DFT results

* m-hafnium oxide, Y–Cu complex (Y_Hf–Cu_i), charge -1, spin 1/2, about C1 symmetry, nucleus: Y with 7 O at 2.17 to 2.33 Å, part of the defect, 3.39 Å from the atom with the most spin: r²SCAN on HSE06 geometries (remark: this charge is never the stable one) integrated spin magnetization in the atom's Voronoi volume 0.000 electrons
* 3C-silicon carbide, Mg substituting for Si (Mg_Si), 3C polytype, charge +1, spin 3/2, about Td symmetry, nucleus: Si with 4 C at 1.86 to 1.89 Å, 1.86 Å from the atom with the most spin, mean of 12 alike: PBEsol on HSE06 geometries integrated spin magnetization in the atom's Voronoi volume 0.009 electrons